DFT results

* rearranged form of fluorinated β-Ga2O3(010), with terminal F and bridging F, recoil ejection of O from the surface, kick along the outward normal to the O atom, which has 3 O-Ga bonds to the surface and lies 1.75 Å below the highest atom, 1.37 nm² cell at 0 K: r2SCAN molecular dynamics (remark: not checked against measurements) estimated residual outward kinetic energy of O after escape, for a recoil energy of 9.664 eV 0.19 eV, estimated residual outward kinetic energy of O after escape, for a recoil energy of 11.48 eV 2.47 eV
* bare bixbyite In2O3(111), recoil ejection of O from the surface, kick along the outward normal to the O atom, which has 3 O-In bonds to the surface and is outermost, 1.78 nm² cell at 0 K: r2SCAN molecular dynamics (remark: not checked against measurements) estimated residual outward kinetic energy of O after escape, for a recoil energy of 6.627 eV 0.25 eV, estimated residual outward kinetic energy of O after escape, for a recoil energy of 8.651 eV 2.39 eV